According to HSE06, Heusler MnCo2Si in Fm-3m (+1% biaxial strain in the (111) plane) has a calculated E_gap of 0.00 eV. In experiments on unstrained MnCo2Si (full-Heusler, Fm-3m), the band gap is 0 eV (metallic, no gap).

According to PBEsol, trigonal Cd4 Hg1 Te6 Zn1 in P3m1 (+3% uniaxial strain along [0001], other dimensions held) (remark: doubtful: the gap is so narrow that the bands may be crossed or inverted) has a calculated minimum vertical band gap of 0.128 eV.

At the vdW-DF-cx level, monoclinic Ni1 S1 Tl1 in C2/m shows a calculated E_gap of 0.00 eV.

According to PBEsol, orthorhombic Fe7 Ni1 in Pmmm (-2.25% biaxial strain in the (001) plane) has a mean atomic volume of 10.7 Å3/atom.

At the PBEsol level, tetragonal Ag1 Co2 Sb1 Te4 in I-42m (remark: without LO-TO splitting) shows a highest optical phonon frequency at Γ of 260 1/cm.

According to LDA, Zr2WSi2 in P4/mbm has a density of states within about 0.2 eV of the Fermi energy of 0.350 states/eV per atom.

According to optB88-vdW, monoclinic Au2 Cu2 In3 in C2/m (remark: doubtful: it includes the strain energy of another functional's geometry) has a heat of formation of 0.03 eV/atom.

At the r²SCAN level, Ti5Ru3 in P4/mmm (+2.4% biaxial strain in the (100) plane, other dimensions held) shows a density of states within about 0.2 eV of the Fermi energy of 0.748 states/eV per atom, an energy difference ΔE with respect to the unstrained lattice of 23.41 meV atom⁻¹ and an average of the two in-plane principal stresses (tension taken as positive) of 9.768 GPa.

At the SCAN level, rhombohedral Ca1 Ge1 O8 Te2 in R-3m shows a density of states within about 0.4 eV of the Fermi energy of 0.214 states/eV per atom.

At the r2SCAN-L level, SrLiSeF in P4/nmm shows a mean atomic volume of 18.9 Å3/atom.

At the r²SCAN level, orthorhombic Pd5 Zn3 in Cmmm (-1.5% biaxial strain in the (010) plane) shows a largest Pd–ligand distance in the first coordination shell of 3.000 Å and a strain perpendicular to the (010) plane of 1.768 %.

At the MACE-MPA-0 (machine-learned potential) level, monoclinic Ca2 Sc3 Se6 in C2/m shows a mean atomic volume of 24.8 Å3/atom.

According to HSEsol, cubic Fe1 Ni3 S4 in P-43m (remark: doubtful) has a largest local spin magnetic moment μ_spin of 2.828 μ_B.

According to MACE-MPA-0 (machine-learned potential), tetragonal B2 Ce2 Pd1 Rh5 in I4/mmm has a bulk modulus B of 184 GPa.

According to r²SCAN, rhombohedral Cr1 Cu1 Te2 in R-3m (at 4 GPa) has a magnetization M of 0.75 Bohr magnetons per atom.

At the r2SCAN+rVV10 level, BiInSe2Te in R-3m (remark: doubtful: it includes the strain energy of another functional's geometry) shows a heat of formation of -0.43 eV/atom.